Calculated properties

Formula, Symmetry, Case, Theory, Remark, Result
amorphous phase of In-Ga-Zn-O with 1:3:2 cation stoichiometry, -, "O atom (bonded to 1 In, 2 Ga and 1 Zn; to 2 Ga and 1 Zn without the defect; 3.28 Å from the defect) at an O vacancy holding one H (charge -1; as H on metal; the missing O was bonded to 2 Ga and 1 Zn; nearest metals Ga at 1.5 Å, Ga at 1.7 Å, Zn at 2.3 Å, Ga at 3.2 Å and Ga at 3.3 Å)", r2SCAN meta-GGA, "such values missed their lab check; a learned potential made the glass; metals trap two of the electrons, and in HSE06 such forms are almost never as stable as charge +1", ¹⁷O quadrupolar coupling constant C_Q -3.26 MHz; asymmetry ηQ of the quadrupole coupling tensor 0.53
β-Ga2O3, C2/m, "calcium–chlorine defect pair (CaGa–ClO), charge +2, spin 1, on the Ga site with 4 O at a mean 1.84 Å and the O site with 3 Ga at a mean 1.91 Å, about C1 symmetry, nucleus: O with 2 Ga at 1.85 to 1.90 Å and 1 Ca at 2.15 Å, 3.83 Å from the atom with the most spin", PBEsol on HSE06 geometries, -, ¹⁷O isotropic hyperfine coupling constant -30.6 MHz; anisotropic ¹⁷O hyperfine coupling constant b (A∥ = a + 2b) -32.1 MHz; CQ(¹⁷O) 7.35 MHz; Voronoi spin population of the atom 0.414 electrons
gaseous GaMe2(PH3)⁻, -, "in loosely held pieces, anion of: dimethyl(phosphine)gallium", ωB97M-V//ωB97X-D3(BJ), -, lowest-energy spin multiplicity 1
reaction [CH3][N]1[SiH]2[N]([CH3])[C]12[CH3]* → cyclo[C(CH3)N(CH3)SiHN(CH3)]* on Co(0001), -, -, harmonic transition-state theory on r2SCAN+rVV10//rev-vdW-DF2, the same calculation in rev-vdW-DF2 missed its lab check on barriers; it probably has a faster way to split; an earlier saddle may be higher; further bonds break past the saddle, "log10(k1/s⁻¹), forward step, T = 200 °C 2.3; log10(k1/s⁻¹), forward step, T = 300 °C 3.5; log10(k1/s⁻¹), forward step, T = 400 °C 4.4; log₁₀ of the backward rate constant kb (s⁻¹) at 300 °C 11.1; log10 of the reactive sticking coefficient at 300 °C 0.0"
"thermal ALD of NiSi on Ni/Si-terminated NiSi(010) (axes b < a < c) from NiCp(NO), then SiH3N(CH3)2", -, "doses: 10 Pa for 2 s then 100 Pa for 10 s, with 5 s purges", a mean-field microkinetic model on RPBE//rev-vdW-DF2 (worse than guessing on published processes), "this model missed its lab check; growth from the precursor alone may be false; the model has no sink for the precursor's carbon, so any that stays limits growth; saturation is unsure, as dense layers rebuild the surface; no growth of NiSi, with solid Si3N4 favoured; that may be false, as this functional puts deposition too far uphill", net Ni GPC at 100 °C 0.00 atoms/nm²; net Si GPC at 100 °C 0.00 atoms/nm²; net Ni GPC at 400 °C 0.00 atoms/nm²; net Si GPC at 400 °C 0.00 atoms/nm²
substitutional Si on the C site near the SiO2/4H-SiC(1-100) interface, -, "5.6 Å into the 4H-SiC from interface 2, at a site bonded to 4 Si", HSE06 hybrid DFT, one site in one model, "total spin magnetization in charge state +2 0.00 μ_B; d_min of the Si atom (bond to Si, q = +2) 2.169 Å; IAO charge on the silicon atom (q = +2) 0.00 e"
amorphous In-Zn oxide (In:Zn = 5:1), -, "Zn atom (neighbours O at 2.02, 2.03, 2.05, 2.08 and 2.12 Å; nearest metal Zn at 2.92 Å; 3.69 Å from the defect) at interstitial H (charge +1; as a hydroxyl; nearest metals In at 2.7 Å, Zn at 2.7 Å, In at 2.8 Å, In at 2.9 Å and In at 3.2 Å)", HSE06 ΔSCF on r2SCAN geometries, "not checked against measurements; a learned potential made the glass; includes a lasting rearrangement of the glass; without the cell's charged background, about 0.2 eV higher per unit of positive charge", "Zn 2p chemical shift in binding energy, referenced to the average of all Zn sites in the defect-free film -0.38 eV"
rutile GeO2, P42/mnm, "N on O's site next to N on O's site, charge 0, spin 1, about C2h symmetry", r2SCAN on HSE06 geometries, -, N↑ − N↓ summed over all Ge atoms -0.05 electrons; N↑ − N↓ summed over all N atoms 1.75 electrons; N↑ − N↓ summed over all O atoms 0.30 electrons
a-GaZnO (Ga:Zn = 1:5), -, "O atom (bonded to 4 Zn; 3.97 Å from the defect) at an O vacancy (charge 0; the missing O was bonded to 4 Zn; nearest metals Zn at 1.3 Å, Zn at 1.7 Å, Zn at 1.8 Å, Zn at 2.9 Å and Zn at 3.5 Å)", r2SCAN meta-GGA, not checked against measurements; a learned potential made the glass; with the core hole its sign may differ, O 1s BE shift (initial state only) vs. mean O BE of the defect-free film -0.07 eV; initial-state O 1s core-level binding energy shift relative to the same atom in the defect-free structure 0.01 eV
gaseous Ge(NHMe)(NEtMe), -, name: (ethylmethylamido)(methylamido)germanium, G0W0@ωB97X-D3(BJ)//ωB97X-D3(BJ), -, "ionisation energy of occupied level 13, counted from the highest, degenerate levels grouped 17.1 eV; ionisation energy of occupied level 14, counted from the highest, degenerate levels grouped 19.6 eV"
bixbyite In2O3, -, "substitutional palladium impurity at the indium site (PdIn), charge 0, spin 1/2, on the In site with 6 O at a mean 2.18 Å, about Ci symmetry, nucleus: O with 3 In at 2.11 to 2.18 Å and 1 Pd at 2.27 Å, 2.27 Å from the atom with the most spin, mean of 2 alike", HSE06 hybrid DFT, -, ¹⁷O principal hyperfine coupling constant (smallest in magnitude) -54.7 MHz; oxygen-17 hyperfine interaction tensor eigenvalue with the middle absolute value -54.9 MHz; largest-magnitude principal value of the ¹⁷O hyperfine tensor -120 MHz; core contribution to the ¹⁷O Fermi contact term 18.1 MHz
c-BN, -, substitutional bismuth impurity at the boron site (BiB), r2SCAN meta-GGA, -, "shortest Bi–N bond length, q = +2 1.93 Å; magnitude of the Bi displacement from its lattice site for defect charge +2 0.01 Å; shortest Bi–N bond length, q = +1 1.97 Å; magnitude of the Bi displacement from its lattice site for defect charge +1 0.01 Å; shortest Bi–N bond length, q = 0 2.03 Å; magnitude of the Bi displacement from its lattice site for defect charge 0 0.01 Å"
hydroxylated m-HfO2(-111) with 2.3 terminal and 2.3 bridging OH per nm², -, "reaction O-H* + ZrI4 → O-ZrI3* + HI (first ligand exchange), 1.31 nm² cell", rev-vdW-DF2//r2SCAN+rVV10, not checked against measurements, reaction energy from separated reactants to separated products at the most favorable site found -1.69 eV
gaseous NbCp(CO)4, -, 10 Pa in 100 Pa of N2, unimolecular rate theory on r2SCAN-D4//PBE0-D3(BJ), "the same calculation in ωB97M-V missed its lab check on main-group rates; the fastest channel needs a change of spin, so may be far slower; a ground state's spin is unsure", "log10 of an upper bound on the total one-step unimolecular decomposition rate in s⁻¹ at 100 °C -10.5; log10 of an upper bound on the total one-step unimolecular decomposition rate in s⁻¹ at 200 °C -4.2; log10 of an upper bound on the total one-step unimolecular decomposition rate in s⁻¹ at 300 °C -0.1; log10 of an upper bound on the total one-step unimolecular decomposition rate in s⁻¹ at 400 °C 2.7; lower bound on decomposition temperature T_dec, defined by a total one-step unimolecular rate of 0.01 s⁻¹ 250 °C"
a-GaZnO (Ga:Zn = 1:1), -, "O atom (bonded to 3 Ga; 2.90 Å from the defect) at an O vacancy (charge +2; the missing O was bonded to 2 Ga and 1 Zn; nearest metals Zn at 2.0 Å, Ga at 2.2 Å, Ga at 2.9 Å, Zn at 3.3 Å and Ga at 3.5 Å)", r2SCAN meta-GGA, "not checked against measurements; a learned potential made the glass; without the cell's charged background, about 0.2 eV higher per unit of positive charge; with the core hole its sign may differ", O 1s BE shift (initial state only) vs. mean O BE of the defect-free film 0.89 eV; initial-state O 1s core-level binding energy shift relative to the same atom in the defect-free structure 0.26 eV
"second transition state in the aqueous cleavage of the Si-C bond of SiF3-C6H5 (a cluster model of a low-k film, as made or after a plasma) by HF", -, "3 further explicit waters, etchant at 1 mol/L, associative path; at this point: Si-C breaks and 2 H transfers", ωB97M-V/SMD//B3LYP-D4, -, WBI(Si–C_leaving) 0.57; IAO-derived charge of the silicon center 2.00 e; IAO partial charge of the leaving carbon atom -0.55 e
amorphous phase of In-Ga-Zn-O with 1:1:2 cation stoichiometry, -, "O atom (bonded to 1 In and 2 Zn; 2.28 Å from the defect) at an O vacancy (charge +2; the missing O was bonded to 2 In and 2 Zn; nearest metals Zn at 2.3 Å, In at 2.3 Å, In at 2.4 Å, Zn at 2.9 Å and Zn at 3.2 Å)", LAK on r2SCAN geometries, such values missed their lab check; a learned potential made the glass; includes a lasting rearrangement of the glass, ¹⁷O quadrupolar coupling constant C_Q 3.06 MHz
"clean Si(001)-2×1, with its top layer of Ge", -, "reaction Al (second layer) + Ge (top layer) → Al (top layer) + Ge (second layer) (direct exchange between the top two layers; the two bonded atoms swap places directly, with no adatom or vacancy to help), 2.36 nm² cell", transition-state theory on rev-vdW-DF2//r2SCAN+rVV10, not checked against measurements; the reference surface relaxed to a lower form, "log k (base 10, s⁻¹), 400 °C 6.9; log k (base 10, s⁻¹), 600 °C 8.5; log k (base 10, s⁻¹), 800 °C 9.5; log k (base 10, s⁻¹), 1000 °C 10.1"
CH3 adsorbate on a C54-type TiSi2(111) slab with Si termination and 1.7 preadsorbed C6H6 per nm², -, 1.82 nm² cell, r2SCAN+rVV10//rev-vdW-DF2, the same calculation in rev-vdW-DF2 missed its lab check on clean surfaces, "surface binding energy of the adsorbate, Eb (negative if bound) -2.05 eV"
a-InGaO (In:Ga = 1:2), -, "Ga atom (bonded to 4 O; 3.01 Å from the defect) at interstitial H (charge -1; as H on metal; nearest metals Ga at 1.5 Å, Ga at 2.5 Å, Ga at 3.0 Å, Ga at 3.1 Å and Ga at 3.3 Å)", HSE06 on r2SCAN geometries, "such values missed their lab check; a learned potential made the glass; usually not the lowest form at this charge; the sign means little, as η is near 1", ⁷¹Ga quadrupole coupling constant (C_Q) 21.2 MHz
protolytic elimination of HCl from SnClF3 + HF to form SnF4 in the gas phase, -, -, ωB97M-V//ωB97X-D3(BJ), -, enthalpy change from reactants to products at 298 K 37.0 kJ/mol; reaction Gibbs energy ΔrG at 100 °C and 1 bar 40.0 kJ/mol; reaction Gibbs energy ΔrG at 200 °C and 1 bar 40.7 kJ/mol; reaction Gibbs energy ΔrG at 300 °C and 1 bar 41.5 kJ/mol; reaction Gibbs energy ΔrG at 400 °C and 1 bar 42.3 kJ/mol
"(0001) surface of fluorinated α-Al2O3, 15.3 F atoms/nm²", -, "ligand transfer F* + SiCl4 → Cl* + SiFCl3, which hands Cl to a top Al atom (originally bonded to 3 O and 3 F; already with 2 Cl in place of as many F), 1.37 nm² cell", RPBE//r2SCAN+rVV10, r2SCAN+rVV10 missed its lab check on barriers; a higher saddle may lie on the way; a lower path may exist; a surface atom is also pulled from its site, "barrier height measured from the adsorbed state 2.03 eV; transition-state energy relative to the separated reactants 2.23 eV; reverse activation energy from the adsorbed products 0.91 eV; overall activation energy with desorption included, taken as the largest climb from any state to a later one 2.23 eV"
ordered ZnSe0.25S0.75, P-43m, "titanium interstitial defect (Ti_i), an ordered alloy", r2SCAN meta-GGA, the spin is unsure; a lower state may be missing, "m_loc(Ti), q = +1, PAW-sphere projection 1.96 μ_B"
polar orthorhombic (Pca21) HfO2 with La on 6.25% of the cation sites and compensating vacancies on 1.56% of the O sites, -, "(111) film at +2% biaxial strain, one quasi-random Hf30La2O63 cell, lowest unconstrained path found for polarization reversal in 32 formula units", DFT-LDA, not checked against measurements, ΔEsw (switching barrier) 32.5 meV per formula unit